Simulation summary

isolated Ni⁰–Ga⁰ atom pair, lowest electronic state found, classical scattering by the repulsive part of the potential, by centre-of-mass energy
functional: scalar-relativistic PBE0
remark: not checked against measurements
transport cross-section σtr at E = 100 eV: 3.54 Å²
transport cross-section σtr at E = 300 eV: 2.23 Å²
transport cross-section σtr at E = 1000 eV: 1.18 Å²
transport cross-section σtr at E = 3000 eV: 0.602 Å²

an isolated pair of neutral Be and In atoms, lowest electronic state found, classical scattering by the repulsive part of the potential, by centre-of-mass energy
functional: scalar-relativistic LDA
remark: not checked against measurements
transport cross-section σtr at E = 100 eV: 2.39 Å²
transport cross-section σtr at E = 300 eV: 1.32 Å²
transport cross-section σtr at E = 1000 eV: 0.576 Å²
transport cross-section σtr at E = 3000 eV: 0.240 Å²

isolated Cr⁰–Xe⁰ atom pair, lowest electronic state found, classical scattering by the repulsive part of the potential, by centre-of-mass energy
functional: scalar-relativistic PBE0
remark: not checked against measurements
transport cross-section σtr at E = 100 eV: 4.77 Å²
transport cross-section σtr at E = 300 eV: 2.90 Å²
transport cross-section σtr at E = 1000 eV: 1.50 Å²
transport cross-section σtr at E = 3000 eV: 0.782 Å²

isolated V⁰–Cs⁰ atom pair, lowest electronic state found, classical scattering by the repulsive part of the potential, by centre-of-mass energy
functional: scalar-relativistic r2SCAN
remark: not checked against measurements
transport cross-section σtr at E = 100 eV: 4.76 Å²
transport cross-section σtr at E = 300 eV: 2.90 Å²
transport cross-section σtr at E = 1000 eV: 1.50 Å²
transport cross-section σtr at E = 3000 eV: 0.775 Å²

an isolated pair of neutral Mo and Ag atoms, lowest electronic state found, classical scattering by the repulsive part of the potential, by centre-of-mass energy
functional: scalar-relativistic ωB97M-V
remark: not checked against measurements
transport cross-section σtr at E = 100 eV: 4.85 Å²
transport cross-section σtr at E = 300 eV: 3.11 Å²
transport cross-section σtr at E = 1000 eV: 1.81 Å²
transport cross-section σtr at E = 3000 eV: 0.982 Å²

isolated Ba⁰–Au⁰ atom pair, lowest electronic state found, classical scattering by the repulsive part of the potential, by centre-of-mass energy
functional: scalar-relativistic PBE0
remark: not checked against measurements
transport cross-section σtr at E = 100 eV: 5.82 Å²
transport cross-section σtr at E = 300 eV: 3.89 Å²
transport cross-section σtr at E = 1000 eV: 2.30 Å²
transport cross-section σtr at E = 3000 eV: 1.29 Å²

free pair of neutral hafnium atoms, lowest electronic state found, classical scattering by the repulsive part of the potential, by centre-of-mass energy
functional: scalar-relativistic PBE0
remark: not checked against measurements
transport cross-section σtr at E = 100 eV: 5.06 Å²
transport cross-section σtr at E = 300 eV: 3.39 Å²
transport cross-section σtr at E = 1000 eV: 2.06 Å²
transport cross-section σtr at E = 3000 eV: 1.23 Å²

isolated Ge⁰–Rh⁰ atom pair, lowest electronic state found, classical scattering by the repulsive part of the potential, by centre-of-mass energy
functional: scalar-relativistic LDA
remark: not checked against measurements
transport cross-section σtr at E = 100 eV: 4.24 Å²
transport cross-section σtr at E = 300 eV: 2.76 Å²
transport cross-section σtr at E = 1000 eV: 1.50 Å²
transport cross-section σtr at E = 3000 eV: 0.808 Å²

isolated Ba⁰–Lu⁰ atom pair, lowest electronic state found, classical scattering by the repulsive part of the potential, by centre-of-mass energy
functional: scalar-relativistic CCSD(T)
remark: not checked against measurements; less sure, as one determinant describes the pair poorly
transport cross-section σtr at E = 100 eV: 5.90 Å²
transport cross-section σtr at E = 300 eV: 3.72 Å²
transport cross-section σtr at E = 1000 eV: 2.11 Å²

an isolated pair of neutral Y and Zr atoms, lowest electronic state found, classical scattering by the repulsive part of the potential, by centre-of-mass energy
functional: scalar-relativistic CCSD(T)
remark: not checked against measurements
transport cross-section σtr at E = 100 eV: 4.93 Å²
transport cross-section σtr at E = 300 eV: 3.12 Å²
transport cross-section σtr at E = 1000 eV: 1.66 Å²

isolated S⁰–Zr⁰ atom pair, lowest electronic state found, classical scattering by the repulsive part of the potential, by centre-of-mass energy
functional: scalar-relativistic CCSD(T)
remark: not checked against measurements; less sure, as one determinant describes the pair poorly
transport cross-section σtr at E = 100 eV: 3.98 Å²
transport cross-section σtr at E = 300 eV: 2.40 Å²
transport cross-section σtr at E = 1000 eV: 1.16 Å²
transport cross-section σtr at E = 3000 eV: 0.556 Å²

isolated Si⁰–P⁰ atom pair, lowest electronic state found, classical scattering by the repulsive part of the potential, by centre-of-mass energy
functional: scalar-relativistic PBE0
remark: not checked against measurements
transport cross-section σtr at E = 100 eV: 2.88 Å²
transport cross-section σtr at E = 300 eV: 1.52 Å²
transport cross-section σtr at E = 1000 eV: 0.702 Å²
transport cross-section σtr at E = 3000 eV: 0.282 Å²

isolated Ti⁰–Ag⁰ atom pair, lowest electronic state found, classical scattering by the repulsive part of the potential, by centre-of-mass energy
functional: scalar-relativistic LDA
remark: not checked against measurements
transport cross-section σtr at E = 100 eV: 3.96 Å²
transport cross-section σtr at E = 300 eV: 2.47 Å²
transport cross-section σtr at E = 1000 eV: 1.37 Å²
transport cross-section σtr at E = 3000 eV: 0.707 Å²

an isolated pair of neutral N and Sn atoms, lowest electronic state found, classical scattering by the repulsive part of the potential, by centre-of-mass energy
functional: scalar-relativistic CCSD(T)
remark: not checked against measurements
transport cross-section σtr at E = 100 eV: 2.94 Å²
transport cross-section σtr at E = 300 eV: 1.69 Å²
transport cross-section σtr at E = 1000 eV: 0.829 Å²
transport cross-section σtr at E = 3000 eV: 0.369 Å²

isolated F⁰–Ge⁰ atom pair, lowest electronic state found, classical scattering by the repulsive part of the potential, by centre-of-mass energy
functional: scalar-relativistic PBE0
remark: not checked against measurements
transport cross-section σtr at E = 100 eV: 2.53 Å²
transport cross-section σtr at E = 300 eV: 1.51 Å²
transport cross-section σtr at E = 1000 eV: 0.710 Å²
transport cross-section σtr at E = 3000 eV: 0.322 Å²

isolated Kr⁰–Xe⁰ atom pair, lowest electronic state found, classical scattering by the repulsive part of the potential, by centre-of-mass energy
functional: scalar-relativistic Hartree-Fock
remark: the same calculation in r2SCAN missed its lab check on noble gases' repulsion below 80 eV
transport cross-section σtr at E = 100 eV: 6.17 Å²
transport cross-section σtr at E = 300 eV: 3.57 Å²
transport cross-section σtr at E = 1000 eV: 1.88 Å²
transport cross-section σtr at E = 3000 eV: 0.977 Å²

isolated Ar⁰–Zr⁰ atom pair, lowest electronic state found, classical scattering by the repulsive part of the potential, by centre-of-mass energy
functional: scalar-relativistic MP2
remark: not checked against measurements
transport cross-section σtr at E = 100 eV: 4.26 Å²
transport cross-section σtr at E = 300 eV: 2.51 Å²
transport cross-section σtr at E = 1000 eV: 1.24 Å²
transport cross-section σtr at E = 3000 eV: 0.592 Å²

isolated Na⁰–Cl⁰ atom pair, lowest electronic state found, classical scattering by the repulsive part of the potential, by centre-of-mass energy
functional: scalar-relativistic ωB97M-V
remark: not checked against measurements
transport cross-section σtr at E = 100 eV: 2.59 Å²
transport cross-section σtr at E = 300 eV: 1.39 Å²
transport cross-section σtr at E = 1000 eV: 0.647 Å²
transport cross-section σtr at E = 3000 eV: 0.257 Å²

isolated Rh⁰–Au⁰ atom pair, lowest electronic state found, classical scattering by the repulsive part of the potential, by centre-of-mass energy
functional: scalar-relativistic ωB97M-V
remark: not checked against measurements
transport cross-section σtr at E = 100 eV: 5.32 Å²
transport cross-section σtr at E = 300 eV: 3.49 Å²
transport cross-section σtr at E = 1000 eV: 2.06 Å²
transport cross-section σtr at E = 3000 eV: 1.17 Å²

isolated Ne⁰–K⁰ atom pair, lowest electronic state found, classical scattering by the repulsive part of the potential, by centre-of-mass energy
functional: scalar-relativistic ωB97M-V
remark: not checked against measurements
transport cross-section σtr at E = 100 eV: 2.61 Å²
transport cross-section σtr at E = 300 eV: 1.38 Å²
transport cross-section σtr at E = 1000 eV: 0.643 Å²
transport cross-section σtr at E = 3000 eV: 0.257 Å²

isolated He⁰–Hg⁰ atom pair, lowest electronic state found, classical scattering by the repulsive part of the potential, by centre-of-mass energy
functional: scalar-relativistic LDA
remark: not checked against measurements
transport cross-section σtr at E = 100 eV: 1.84 Å²
transport cross-section σtr at E = 300 eV: 0.957 Å²
transport cross-section σtr at E = 1000 eV: 0.415 Å²
transport cross-section σtr at E = 3000 eV: 0.166 Å²

isolated Cl⁰–Mn⁰ atom pair, lowest electronic state found, classical scattering by the repulsive part of the potential, by centre-of-mass energy
functional: scalar-relativistic Hartree-Fock
remark: not checked against measurements
transport cross-section σtr at E = 100 eV: 3.25 Å²
transport cross-section σtr at E = 300 eV: 1.86 Å²
transport cross-section σtr at E = 1000 eV: 0.928 Å²
transport cross-section σtr at E = 3000 eV: 0.429 Å²

isolated Ti⁰–Os⁰ atom pair, lowest electronic state found, classical scattering by the repulsive part of the potential, by centre-of-mass energy
functional: scalar-relativistic r2SCAN
remark: not checked against measurements
transport cross-section σtr at E = 100 eV: 3.88 Å²
transport cross-section σtr at E = 300 eV: 2.60 Å²
transport cross-section σtr at E = 1000 eV: 1.51 Å²
transport cross-section σtr at E = 3000 eV: 0.815 Å²

an isolated pair of neutral Br and Ta atoms, lowest electronic state found, classical scattering by the repulsive part of the potential, by centre-of-mass energy
functional: scalar-relativistic r2SCAN
remark: not checked against measurements
transport cross-section σtr at E = 100 eV: 4.90 Å²
transport cross-section σtr at E = 300 eV: 3.12 Å²
transport cross-section σtr at E = 1000 eV: 1.74 Å²
transport cross-section σtr at E = 3000 eV: 0.975 Å²